monoclinic CsK3Tl2Br6 (space group C2/m) was studied in r2SCAN+rVV10, where its ΔHf equals -1.6 eV per atom.